According to PBEsol on r²SCAN geometries, platinum impurity atoms dissolved in titanium disilicide (Cmcm, no. 63) (rich limits set by the pure elements or spontaneous vacancies, ignoring other compounds) (remark: the same calculation in r2SCAN missed its lab check) has a Ti-rich equilibrium activation enthalpy of diffusion via V_Ti, with its most stable site as the zero of energy of 11.08 eV, a Ti-rich equilibrium activation enthalpy of diffusion via V_Si, with its most stable site as the zero of energy of 1.65 eV, a Si-rich equilibrium activation enthalpy of diffusion via V_Ti, with its most stable site as the zero of energy of 6.04 eV and a Si-rich equilibrium activation enthalpy of diffusion via V_Si, with its most stable site as the zero of energy of 2.66 eV.
According to PBEsol on r²SCAN+rVV10 geometries, a freestanding (0001)-oriented film of wurtzite ZnO (P63mc, 6 cation layers thick) (2×2 cell, with 4 × (Cl⁻ added on the positive face and H⁺ added on the negative face) per 36 Å² cell) (remark: not checked against measurements; includes the effect of the field from its faces' net charge) has a surface excess energy per unit area relative to the parent crystal and gaseous HCl at 0 K, averaged over both sides of 0.349 J/m2 and an energy above the bulk hexagonal wurtzite phase (P63mc) plus free HCl at 0 K of 65.7 meV per cation.